First-principles data

Task: estimate the r2SCAN meta-GGA result for KSb4O6I (space group P6/mmm).
Answer: K 3p PDOS per atom integrated over occupied states 6.0, mean energy of the filled potassium 3p states measured from the valence band edge -12.76 eV, Sb 5s PDOS per atom integrated over occupied states 1.5, mean energy of the filled antimony 5s states measured from the valence band edge -6.43 eV, Sb 5p PDOS per atom integrated over occupied states 1.6 and mean energy of the filled antimony 5p states measured from the valence band edge -3.87 eV